First-principles data

crystal  system  method  remark  result
GaP (space group F-43m) doped with 3.9×10²⁰ cm⁻³ Cd occupying 1.56% of the Ga sublattice  neutral dopants in a periodic supercell, undoped r2SCAN lattice parameters, without SOC  LAK on r2SCAN geometries  not checked against measurements  Fermi level below the valence band edge 0.121 eV; Fermi level below the conduction band edge 2.305 eV
ZnTe (space group F-43m) doped with 2.8×10²⁰ cm⁻³ N occupying 1.56% of the Te sublattice  ordered doping with neutral centers, lattice parameters constrained to undoped r2SCAN+rVV10 values, excluding spin-orbit coupling  r2SCAN  not checked against measurements  Fermi level below the valence band edge (undoped host with as many holes in jellium) 0.102 eV
SiGe (space group F-43m) doped with 7.3×10²⁰ cm⁻³ Be occupying 3.12% of the Ge sublattice  ordered alloy, neutral dopants in a periodic supercell, undoped r2SCAN lattice parameters, without SOC  r2SCAN  not checked against measurements  Fermi level below the valence band edge 0.428 eV; Fermi level below the conduction band edge 1.119 eV
InSb (F-43m) with C on 6.25% of the Sb sites (9.0×10²⁰ cm⁻³)  periodic array of neutral dopants, at the undoped r2SCAN+rVV10 lattice, no spin-orbit coupling  TASK on r2SCAN geometries  not checked against measurements  Fermi level below the valence band edge (undoped host with as many holes in jellium) 0.322 eV
GaSb (F-43m) with a substitutional magnesium concentration of 1.1×10²¹ cm⁻³ (6.25% of the gallium sublattice)  ordered doping with neutral centers, lattice parameters constrained to undoped r2SCAN+rVV10 values, excluding spin-orbit coupling  TASK on r2SCAN geometries  not checked against measurements  Fermi level below the valence band edge (undoped host with as many holes in jellium) 0.413 eV
InAs (space group F-43m) doped with 2.8×10²⁰ cm⁻³ Hg occupying 1.56% of the In sublattice  ordered doping with neutral centers, lattice parameters constrained to undoped r2SCAN+rVV10 values, excluding spin-orbit coupling  LAK on r2SCAN geometries  not checked against measurements  Fermi level below the valence band edge (undoped host with as many holes in rigid bands) 0.111 eV; density of states at the Fermi level (undoped host with as many holes in rigid bands) 3.8e+21 per eV per cm³
GaAlAs2 (P-4m2) with Zn on 3.12% of the Al sites (3.4×10²⁰ cm⁻³)  ordered alloy, periodic array of neutral dopants, at the undoped r2SCAN lattice, no spin-orbit coupling  r2SCAN  not checked against measurements  Fermi level below the valence band edge (undoped host with as many holes in rigid bands) 0.122 eV; density of states at the Fermi level (undoped host with as many holes in rigid bands) 4.7e+21 per eV per cm³
InSb (space group F-43m) doped with 9.0×10²⁰ cm⁻³ Cd occupying 6.25% of the In sublattice  ordered doping with neutral centers, lattice parameters constrained to undoped r2SCAN+rVV10 values, excluding spin-orbit coupling  r2SCAN  not checked against measurements  Fermi level below the valence band edge 0.292 eV; Fermi level below the conduction band edge 0.423 eV
AlAs (F-43m) with a substitutional cadmium concentration of 1.4×10²¹ cm⁻³ (6.25% of the aluminum sublattice)  neutral dopants in a periodic supercell, undoped r2SCAN lattice parameters, without SOC  r2SCAN  not checked against measurements  Fermi level below the valence band edge (undoped host with as many holes in jellium) 0.227 eV
InSb (space group F-43m) doped with 9.0×10²⁰ cm⁻³ Ge occupying 6.25% of the Sb sublattice  ordered doping with neutral centers, lattice parameters constrained to undoped r2SCAN+rVV10 values, excluding spin-orbit coupling  HSE06 on r2SCAN geometries  not checked against measurements  Fermi level below the valence band edge (undoped host with as many holes in rigid bands) 0.313 eV; density of states at the Fermi level (undoped host with as many holes in rigid bands) 4.7e+21 per eV per cm³
arsenic-doped 2H-MoTe2 (P63/mmc) at a doping level of 4.1×10²⁰ atoms/cm³ (1.56% Te-site substitution)  bulk layered host at its undoped r2SCAN+rVV10 lattice constants, regularly spaced neutral dopants, without spin-orbit effects  TASK on r2SCAN+rVV10 geometries  not checked against measurements  Fermi level below the valence band edge (undoped host with as many holes in rigid bands) 0.113 eV; density of states at the Fermi level (undoped host with as many holes in rigid bands) 6.8e+21 per eV per cm³
CdTe (space group F-43m) doped with 9.0×10²⁰ cm⁻³ Cu occupying 6.25% of the Cd sublattice  ordered doping with neutral centers, lattice parameters constrained to undoped r2SCAN+rVV10 values, excluding spin-orbit coupling  LAK on r2SCAN geometries  not checked against measurements  Fermi level below the valence band edge (undoped host with as many holes in jellium) 0.195 eV
Si3Ge (P-4m2) with Be on 2.08% of the Si sites (7.5×10²⁰ cm⁻³)  ordered alloy, periodic array of neutral dopants, site beside 2 Si and 2 Ge, at the undoped r2SCAN lattice, site symmetry mm2, no spin-orbit coupling  LAK on r2SCAN geometries  not checked against measurements; another form is close in energy, and other methods may prefer it  Fermi level below the valence band edge 0.377 eV; Fermi level below the conduction band edge 1.207 eV
BAs (F-43m) with C on 1.56% of the As sites (5.7×10²⁰ cm⁻³)  periodic array of neutral dopants, at the undoped r2SCAN lattice, no spin-orbit coupling  HSE06 on r2SCAN geometries  not checked against measurements  Fermi level below the valence band edge 0.248 eV; Fermi level below the conduction band edge 2.045 eV
GaSb (F-43m) with Si on 1.56% of the Sb sites (2.7×10²⁰ cm⁻³)  periodic array of neutral dopants, at the undoped r2SCAN+rVV10 lattice, no spin-orbit coupling  r2SCAN  not checked against measurements  Fermi level below the valence band edge 0.162 eV; Fermi level below the conduction band edge 0.665 eV
Si (Fd-3m) with Be on 1.56% of the Si sites (7.7×10²⁰ cm⁻³)  periodic array of neutral dopants, at the undoped r2SCAN lattice, no spin-orbit coupling  TASK on r2SCAN geometries  not checked against measurements  Fermi level below the valence band edge 0.393 eV; Fermi level below the conduction band edge 1.290 eV